Simulation summary

Within PBE+D3(BJ), LaYC2I2 (Cm) (+3.6% biaxial strain in (001), no Poisson relaxation) is found to have a near-Fermi-level density of states (DOS, window half-width ≈ 0.2 eV) of 0.312 states/eV per atom, a total energy per atom referenced to zero strain of 15.66 meV per atom and a mean in-plane stress σ_∥ (positive = tensile) of 2.819 GPa. Experiment gives BN (phase not stated) a formation enthalpy of -252.4 kJ/mol, or -1.308 eV/atom (298 K). BN (P63/mmc) (started as NiAs type) was studied in DFT (LDA) (remark: doubtful: it includes the strain energy of another functional's geometry), where its formation energy per atom equals 0.14 eV per atom.